Calculated properties

orthorhombic HoNiSi2 (Cmcm, no. 63) by DFT-r2SCAN → superconducting gap parameter Δ without local 4f moments 0.045 meV, London penetration depth in the absence of 4f moments 48 nm, ξ (no 4f moments) 2200 nm, phonon-enhanced Sommerfeld coefficient 4.4 mJ/(K² mol of formula units), DOS at EF summed over both spin channels 0.34 per eV per atom, Drude plasma energy 4.9 eV